First-principles data

α-quartz silica (P3221, No. 154), Si_i defect, charge +1, spin 1/2, about C1 symmetry, nucleus: O with 2 Si at 1.61 to 1.63 Å, part of the defect, 5.36 Å from the atom with the most spin / r2SCAN on HSE06 geometries (remark: the state is in doubt; in a test radical the isotropic part was over 25% off the all-electron value) / isotropic ¹⁷O hyperfine coupling a -0.17 MHz / axial ¹⁷O hyperfine coupling b (A∥ = a + 2b) -0.11 MHz